Computed values

TbSCl (P4/nmm) by SevenNet-0 (machine-learned potential) => formation energy per atom -2.09 eV/atom